the reaction CF3C(O)O* → CF3CO* + O* on Ru(0001)
functional: optB88-vdW//rev-vdW-DF2
remark: not checked against measurements
energy of reaction with all species adsorbed separately: -0.39 eV

the reaction MoHO2F* → MoO2F* + H* on Mo(110)
functional: rev-vdW-DF2
remark: this method puts whole depositions too far uphill
energy of reaction with all species adsorbed separately: -0.21 eV